Compound, System, Method, Remark, Shortest Sn-N distance from the solute [Å], Shortest Sn-Ir distance from the solute [Å], Bader charge of the Sn solute [e], Voronoi volume of the Sn solute [Å³]
Sn at the Ir(111)/TiN(111) coincidence interface with N-terminated TiN, "most stable solute position, Γ = 1/1.02 atoms/nm², 16:13 interface supercell, twisted by 13.9°, TiN lattice strained 0.8% and 0.8%", r2SCAN, "an idealized interface, with no sites tried inside the TiN", 2.10, 2.55, 1.27, 18.1